DFT results

[r2SCAN meta-GGA] SrHg₂Sn₂ (C2/m, monoclinic): single-crystal elastic constant C11 = 59.6 GPa, single-crystal elastic constant C12 = 30.8 GPa, single-crystal elastic constant C13 = 22.0 GPa, single-crystal elastic constant C22 = 84.4 GPa, single-crystal elastic constant C23 = 34.6 GPa, single-crystal elastic constant C33 = 79.0 GPa
[HSE06 hybrid DFT] RbPrSeS (R3m) (remark: 4f levels left out): calculated bandgap energy = 2.81 eV
[r2SCAN meta-GGA] YV2Ir2 (I4/mmm): n(Y 4d) per atom summed over filled states = 2.0, occupied Y 4d band center relative to the Fermi level = -2.53 eV, n(V 3d) per atom summed over filled states = 3.9, occupied V 3d band center relative to the Fermi level = -2.42 eV, n(Ir 5d) per atom summed over filled states = 7.9, occupied Ir 5d band center relative to the Fermi level = -3.80 eV
[r2SCAN+rVV10] Cs₂NpSnTe₄ (P2/m, monoclinic): Np–Te nearest-neighbor distance = 3.04 Å, Sn–Te nearest-neighbor distance = 3.17 Å, Cs–Te nearest-neighbor distance = 3.75 Å
[r2SCAN meta-GGA] Y₃CuGa₂ (Pnma, orthorhombic): n(Y 4d) per atom summed over filled states = 1.9, occupied Y 4d band center relative to the Fermi level = -1.63 eV, n(Cu 3d) per atom summed over filled states = 9.7, occupied Cu 3d band center relative to the Fermi level = -3.33 eV, n(Ga 4s) per atom summed over filled states = 1.2, occupied Ga 4s band center relative to the Fermi level = -6.16 eV
[r2SCAN+U shifted to the HSE06 gap] NaCuCrCl₆ (C2, monoclinic): RI at 589 nm (35° from the c axis) = 1.80, index of refraction at 38° to the a-axis for a wavelength of 589 nm = 1.92, b-axis refractive index at 589 nm = 1.98
[r2SCAN+rVV10] LiMnP₂S₆ (C2, monoclinic): magnetization M = 0.00 Bohr magnetons per atom
[r2SCAN meta-GGA] Sc₅Ru₄Pb (P4/mmm, tetragonal): Sc–Ru nearest-neighbor distance = 2.69 Å, Sc–Pb nearest-neighbor distance = 3.21 Å